Computed values

Be₂SnSiAs₄ (space group I4̄, tetragonal) was studied in DFT-PBEsol, where its bulk elastic modulus equals 74 GPa.
Within DFT-PBEsol, Sc8FeCu2 (space group C2/m) is found to have a bulk elastic modulus of 78 GPa.
Within PET-OMat-S (machine-learned potential), SrNi₅P₂ (space group Immm, orthorhombic) is found to have a bulk elastic modulus of 111 GPa.
TaNiSi (space group Pnma, orthorhombic) was studied in DFT (r2SCAN), where its bulk elastic modulus equals 238 GPa.
Within PET-OMAD-S (machine-learned potential), Zn4C4PN7 (space group P1) is found to have a bulk elastic modulus of 66 GPa.
Within rigid-ion Morse (force field), Zn₂Ge₃O₈ (space group C2/m, monoclinic) is found to have a bulk elastic modulus of 165 GPa.
Within DFT (r2SCAN), Rh₂Ni₃ (space group R3̄m, rhombohedral) (remark: doubtful) is found to have a bulk elastic modulus of 231 GPa.
YPt2Cu (space group I4/mmm) was studied in DFT-PBEsol, where its bulk elastic modulus equals 160 GPa.
SrLaPt₂As₂ (space group P3̄m1, trigonal) was studied in PET-OMat-S (machine-learned potential), where its bulk elastic modulus equals 83 GPa.
W₂SO₅ (space group P4mm, tetragonal) was studied in DFT (r2SCAN), where its bulk elastic modulus equals 54 GPa.
Rb₂ZnAsH (space group P2₁/m, monoclinic) was studied in DFT-PBEsol, where its bulk elastic modulus equals 20 GPa.
Within SevenNet-0 (machine-learned potential), Ba₂CaRuFe₂O₉ (space group P3̄m1, trigonal) is found to have a bulk elastic modulus of 121 GPa.
Within DFT (r2SCAN), AgCuAl₂Te₄ (space group I4̄2m, tetragonal) is found to have a bulk elastic modulus of 53 GPa.
MgRh₆SiAs₃ (space group P6̄m2, hexagonal) was studied in hybrid DFT (HSE06), where its bulk elastic modulus equals 210 GPa.
Ga₂Al₂PSbAs₂ (space group Pm, monoclinic) was studied in GAM, where its bulk elastic modulus equals 57 GPa.
Within BEEF-vdW, Ag₂In₄BiSbTe₄ (space group C222, orthorhombic) is found to have a bulk elastic modulus of 31 GPa.
Within DFT (r2SCAN), CaSnSe₂ (space group P4/mmm, tetragonal) is found to have a bulk elastic modulus of 53 GPa.
Within DFT-PBEsol, Hf₂Ni₂Zn₃ (space group C2/m, monoclinic) is found to have a bulk elastic modulus of 146 GPa.
Within MACE-MPA-0+D3(BJ) (machine-learned potential), In₈TeS₂Se₅ (space group Pm, monoclinic) is found to have a bulk elastic modulus of 25 GPa.
BaSr₂RhO₅ (space group Immm, orthorhombic) was studied in DFT-PBEsol (remark: doubtful), where its bulk elastic modulus equals 120 GPa.
Pb4MgSe3S2 (space group P1) was studied in PET-MAD-S 1.6 (machine-learned potential), where its bulk elastic modulus equals 44 GPa.
Ti₈Ir₂Ga (space group C2/m, monoclinic) was studied in DFT-PBEsol, where its bulk elastic modulus equals 155 GPa.
MoNiB₂ (space group P2₁/m, monoclinic) was studied in DFT-PBEsol, where its bulk elastic modulus equals 308 GPa.
Y₂ZnSn (space group P2₁/m, monoclinic) was studied in DFT-PBEsol, where its bulk elastic modulus equals 68 GPa.
Within DFT-PBEsol, Ti₂InS (space group R3̄m, rhombohedral) is found to have a bulk elastic modulus of 108 GPa.
Within DFT-PBEsol, AlGaO2 (space group Imm2) (remark: doubtful: it relaxed to a cell whose proportions differ from the given one's by over 8%) is found to have a bulk elastic modulus of 106 GPa.
Within DFT-PBEsol, LaCuAlSi₂ (space group I4̄m2, tetragonal) is found to have a bulk elastic modulus of 102 GPa.
Mo₃Co₅ (space group Cmmm, orthorhombic) was studied in hybrid DFT (HSE06), where its bulk elastic modulus equals 290 GPa.
Within PET-MAD-S 1.6+D3(BJ) (machine-learned potential), Sr2ZnSb2 (space group Cmc21) is found to have a bulk elastic modulus of 36 GPa.
Ta₂Mo₅C₃N₄ (space group P6̄m2, hexagonal) was studied in DFT-PBEsol, where its bulk elastic modulus equals 357 GPa.
Within DFT-PBEsol, Sc₅Pd₄Zn (space group P4/mmm, tetragonal) is found to have a bulk elastic modulus of 113 GPa.
Within DFT-PBEsol, V₃Mn₂Al₂ (space group R3̄m, rhombohedral) is found to have a bulk elastic modulus of 192 GPa.